{"formula": "Al2PAs", "sg": "I-42d, #122", "case": "(110) facet, 3.9 Å film", "xc": "r2SCAN+D3(BJ)-ATM", "ionization potential [eV]": 6.12}
{"formula": "K2IrBr6", "sg": "C2/m", "case": "(001) surface, 17.8 Å film", "xc": "HSE06", "ionization potential [eV]": 6.52}
{"formula": "GeSi5", "sg": "P2/c, #13", "case": "(001) facet, 4.1 Å film, hydrogen-capped", "xc": "PBEsol", "ionization potential [eV]": 5.66}
{"formula": "rubidium gold telluride RbAuTe", "sg": "P63/mmc, #194", "case": "(11-20) facet, 9.4 Å film", "xc": "rSCAN", "ionization potential [eV]": 4.44}
{"formula": "silver gallium telluride AgGaTe2", "sg": "R3m, #160", "case": "(11-20) facet, 6.7 Å film", "xc": "rMS-RPBEl", "ionization potential [eV]": 4.99}
{"formula": "magnesium zinc selenide MgZnSe2", "sg": "Pmn21, #31", "case": "(100) facet, 4.1 Å film", "xc": "PBEsol", "ionization potential [eV]": 6.11}
{"formula": "AuSn4Sb3", "sg": "Pmn21", "case": "(010) surface, 8.0 Å film", "xc": "PBEsol", "ionization potential [eV]": 4.58}
{"formula": "cesium strontium chloride CsSrCl3", "sg": "P4/mbm, #127", "case": "(100) facet, 11.6 Å film", "xc": "PBEsol", "ionization potential [eV]": 6.79}